First-principles data

PBEsol predicts that a 2D sheet of zirconium diselenide (ZrSe2) (uniaxial strain of -1.2% parallel to the shortest primitive vector) has a lowest optical phonon at the zone centre (negative if imaginary) of 99.30 cm⁻¹.

PBEsol gives intermetallic ThPt (Cmcm) a formation energy of -1.15 eV per atom.

revTPSS gives ruthenium iridium oxide (Ru3IrO8) (C2/m) ((001) biaxial strain, ε = +0.75%) a density of states within about 0.4 eV of the Fermi level of 0.501 states/eV per atom.

SCAN gives manganese metal (Mn) (Im-3m) (9 GPa) a density of states within about 0.2 eV of the Fermi level of 1.597 states/eV per atom, a mean Fermi velocity of 3.133 10⁵ m/s, a spin polarisation near the Fermi level of 54.17 % and a largest spin moment on one atom of 0.835 μB. Experimentally, Mn (α) at ambient pressure has an ordered moment of 1.9 μB (for Mn, site I).